{"formula": "Ta2Ti3Pt3", "sg": "Cmmm", "xc": "r²SCAN", "mean Ti–neighbor distance (12 nearest neighbors) [angstrom]": 2.847}
{"formula": "orthorhombic AlTi3Rh12", "sg": "#42", "xc": "r²SCAN", "mean Ti–neighbor distance (12 nearest neighbors) [angstrom]": 2.708}